Simulation summary

* NiZr₃Si₃ [C2/m]: DFT-LDA DOS within ~0.4 eV of E_F 0.480 states/eV per atom
* Zr₃HfO [R3̄m], Se-for-O substitution (Se_O), site fraction 1/7: BEEF-vdW DOS within ~0.4 eV of E_F 0.822 states/eV per atom
* Pt₂SSe₂Te [Pm], As-for-Te substitution (As_Te) (site 2 of 2), site fraction 1/4: HSE06+D3(BJ) DOS within ~0.4 eV of E_F 0.128 states/eV per atom
* theta-CuAl₂, Ir-for-Cu substitution (Ir_Cu), 25% Ir-doped: DFT-LDA DOS within ~0.4 eV of E_F 0.375 states/eV per atom
* SnAu₂Ag₂ [Cm]: HISS DOS within ~0.4 eV of E_F 0.218 states/eV per atom, alloy formation enthalpy from the I4/m parent compounds Ag₄Sn and Au₄Sn -39.38 meV per atom
* Ni₄MnY [F4̄3m]: r²SCAN DOS within ~0.4 eV of E_F 0.722 states/eV per atom, near-E_F spin polarization -50.63 %, largest local spin magnetic moment μ_spin 4.216 μ_B
* Hf2Rh [Fd-3m], Sc substituting for Hf (6-fold site), 1 in 16: r²SCAN DOS within ~0.4 eV of E_F 0.830 states/eV per atom
* Ru₄Ba₄As₃P [I4mm]: BEEF-vdW DOS within ~0.4 eV of E_F 0.644 states/eV per atom